DFT results

We ran RPBE on the fcc Rh Σ7(321)[-111] symmetric tilt GB with H solute (1.23 solute atoms/nm²) (remark: the same calculation in r2SCAN missed its lab check) and found that its segregation energy at the most stable site, relative to the most stable site in bulk Rh (negative = bound) is -0.22 eV.